r2SCAN-L gives Sc7CBr12 (R3) a density of states within about 0.4 eV of the Fermi level of 0.409 states/eV per atom.
r2SCAN meta-GGA gives the Ga_Ta^{0} defect in TaPd9Ga2 (P4/mmm) (48-atom cell, chemical potentials of the pure elements) a defect formation energy of 0.42 eV.
DFT-LDA predicts that Sr2Ir4SnSb3 (C222) has a density of states within about 0.4 eV of the Fermi level of 0.563 states/eV per atom.
r2SCAN meta-GGA predicts that the Ra_i^{0} defect in RaMnTeO6 (P312) (27-atom supercell) has a largest shift of a host atom of 0.531 Å.
DFT (PBEsol) gives Sr4Pt2Pd (R-3m) an elastic constant C33 of 67.39 GPa, an elastic constant C44 of 25.33 GPa, a highest zone-centre vibration of the computed cell of 141.3 cm⁻¹, a Poisson's ratio (Hill average) of 0.307, a longitudinal speed of sound in a polycrystal of 3.168 km/s and a transverse speed of sound in a polycrystal of 1.673 km/s.
HISS+SOC predicts that BaAl2S4(1 0 0) surface (P4/nbm) (15.3 Å thick layer) has an ionization potential of 7.34 eV.
HSE06 hybrid DFT gives the (100) surface of BaRuP (P4/nmm) (8.1 Å film) (remark: doubtful: it includes the strain energy of another functional's geometry) a surface energy of 1.02 J/m².
PET-OMat-S (machine-learned potential) gives CaCoNiSi2 (I-4m2) a shear modulus (Hill average) of 58.82 GPa, a Young's modulus (Hill average) of 148.5 GPa, an elastic constant C11 of 174.1 GPa, an elastic constant C12 of 45.07 GPa, an elastic constant C13 of 82.57 GPa and an elastic constant C33 of 177.4 GPa.